First-principles data

With TASK on r2SCAN geometries, we obtain for Si (Fd-3m) substitutionally doped with 1.5×10²¹ cm⁻³ Ti (3.12 at.%) (periodic array of neutral dopants, at the undoped r2SCAN lattice, no spin-orbit coupling) (remark: not checked against measurements) a mean E − E_VBM of the Ti d level in the CB of 1.79 eV, an energy above the valence band edge of the bottom of the conduction-band Ti d level of 0.97 eV, a top of the Ti d states in the conduction band, measured from the valence band maximum of 2.83 eV, an occupied fraction of the conduction-band titanium d level of 0.0 % and a Ti contribution to the Ti d-derived level in the conduction band of 60 %.